Simulation summary

Formula & Symmetry & Case & Theory & Remark & Shortest distance from As to its first shell of neighbours [Å] & Longest distance from As to its first shell of neighbours [Å] \\
\hline
La$_{4}$PAsSb$_{2}$ & P2/m, No. 10 & - & r²SCAN & - & 3.113 & 3.114 \\
LuScAs$_{2}$O$_{8}$ & I$\bar{4}$m2, No. 119 & sheared by +3% between the [001] and [100] axes & r²SCAN & doubtful: two programs disagree under PBEsol & 1.676 & 1.693 \\
InGa$_{3}$N$_{3}$As & Cm, No. 8 & - & r²SCAN & - & 2.332 & 2.540 \\
In$_{4}$As$_{2}$NP & Cm, No. 8 & - & r²SCAN & - & 2.559 & 2.689 \\
BiAsSe & C2/m, No. 12 & - & r2SCAN+D3(BJ) & - & 2.451 & 2.451 \\
Cd$_{2}$Ge$_{2}$AsP$_{3}$ & C2, No. 5 & - & HSE & - & 2.429 & 2.642 \\